Calculated properties

Formula	Symmetry	Method	Remark	Top optical phonon [cm-1]
thallium selenide Tl$_{2}$Se	P$\bar{3}$m1	vdW-DF-cx	without LO-TO splitting	97